DFT results

DFT (PBEsol) gives AsBSi2 in I-42d (at 3 GPa) a V/N of 15.7 Å3/atom.
DFT-LDA predicts that the lanthanum tin oxide La6Sn3O2 in I4/mmm has a V/N of 27.7 Å3/atom.
DFT (r2SCAN) gives intermetallic MgZrAuPd in F-43m a V/N of 18.0 Å3/atom.
optB88-vdW gives W3Cr5 in P4/mmm a V/N of 13.3 Å3/atom.